crystal, space group, system, functional, remark, work function Φ [eV]
Pt2Pd8Bi(100) slab, No. 12, 13.8 Å slab, r²SCAN, -, 5.12
MgLa2(001) slab, No. 63, 14.3 Å slab, HSE06, "doubtful: the cells may differ in a second way, such as a distortion that only some of them made, so their differences needn't come from the stated change", 3.06
Ta3Ni2(110) slab, No. 139, 8.9 Å slab, HSEsol, -, 4.76
Ba2AuCu, -, "(11-20)-oriented film, t ≈ 9 Å, outermost Au atoms replaced with Hg", SCAN+rVV10, -, 2.72
NbRh, -, "(001)-oriented film, t ≈ 11 Å, outermost Nb atoms replaced with Ta", r²SCAN, -, 4.49
Ni4GeSi3, Pmn21, "(010) surface, 10.4 Å film", PBEsol, -, 4.92
Ga5Ge(010) slab, No. 65, 6.0 Å slab, HSE06, -, 4.53
TiIr(010) slab, No. 63, 8.2 Å slab, r2SCAN+SOC, -, 4.42
Pd8Al, -, "(001)-oriented film, ~8 Å thick", HSE06, -, 4.97
Hf2Ta3VC6, C2/m, "(100) surface, 4.7 Å film", HSE06, -, 3.52
LaPdIn2, -, "(001)-oriented film, t ≈ 11 Å, outermost In atoms replaced with Sn", v2-sregTM, -, 4.26
CoNi3(11-20) slab, No. 166, 4.9 Å slab, HSE06, doubtful, 4.13
MgHfBi, -, "(100)-oriented film, film thickness ca. 11 Å, Miller indices {110} in the underlying tetragonal lattice, Cd substitution at the outermost Mg positions", HSE06, -, 4.08
D019 Fe3Ge(10-11) slab, -, 12.0 Å slab, optPBE-vdW, -, 4.49
Sr2CaIr(010) slab, No. 62, 14.5 Å slab, vdW-DF3-opt1, "doubtful: the k-mesh, or the interpolation on it, may be too coarse", 2.65
CaY2O2(100) slab, No. 139, 7.8 Å slab, r2SCAN+D3(BJ), -, 2.74